formula & system & functional & remark & log10 of the forward rate coefficient in s⁻¹ at 200 °C & log10 of the forward rate coefficient in s⁻¹ at 300 °C & log10 of the forward rate coefficient in s⁻¹ at 400 °C \\
\hline
loss of one H atom from adsorbed (CH3)2NNH2 to the Ir(111) surface, leaving CH3N(CH2)NH2* and H*, at a CH2CHCH2 precoverage of 2.9 per nm² & supercell area of 1.03 nm² & harmonic transition-state theory on r2SCAN+rVV10//rev-vdW-DF2 & the same calculation in rev-vdW-DF2 missed its lab check on clean surfaces' barriers; the layer rearranges into a higher form than its reference, and a lower one may exist; may be too fast, as any rise to the separated fragments isn't counted & 8.2 & 9.1 & 9.8 \\
reaction Rh(EtCp)(cod)* → Rh(cyclo[CH2CH2CHCHCH2CHCHCH])(EtCp)* + H* on Rh(111) precovered with 1.3 (EtCp) per nm² & 1.57 nm² cell, cod: 1,5-cyclooctadiene & harmonic transition-state theory on rev-vdW-DF2 & this method missed its lab check on clean surfaces' barriers; may be too fast, as any rise to the separated fragments isn't counted & 7.9 & 8.8 & 9.3 \\
reaction Ru(cymene)(chd)* → Ru(chd)* + cymene* on Ru(0001) precovered with 5.7 NH per nm² & 1.59 nm² cell, chd: 1,3-cyclohexadiene, cymene: p-cymene & harmonic transition-state theory on RPBE//rev-vdW-DF2 & the path may rise further; only an estimate, as no saddle converged; may be too fast, as any rise to the separated fragments isn't counted; the reactant is unbound in this method, so this means little & -10.0 & -6.1 & -3.5 \\